Calculated properties

crystal & symmetry & system & functional & result \\
\hline
Mn5Ge3 & P63/mcm & (0001) surface & r2SCAN meta-GGA & surface energy σ 1.11 J/m² \\
GaHf4N2 & Cmcm, #63 & (130) surface plane & DFT (PBEsol) & electron work function 3.78 eV \\
WSb2O6 & Fmm2, #42 & - & r2SCAN+rVV10 & net spin moment 0.00 μB per atom \\
1T-HfS2 & P-3m1, #164 & - & r2SCAN+D4 & volume per atom 22.8 A^3/atom \\
In2Ru & P4/mmm, #123 & (100) surface plane & r2SCAN meta-GGA & electron work function 4.11 eV \\
Ni12La18O41 & Cm, #8 & boron at an interstitial site & r2SCAN+U & change in cell volume induced by one extra boron atom 27.0 Å^3; change in total magnetic moment of the cell on adding one B atom 0.05 μB \\
AlBa3Sb3 & Cmce, #64 & - & HSE06 hybrid DFT & theoretical minimum direct energy gap 0.98 eV \\
Hg3ZnS4 & P-43m & - & HSE06 hybrid DFT & theoretical minimum direct energy gap 1.04 eV \\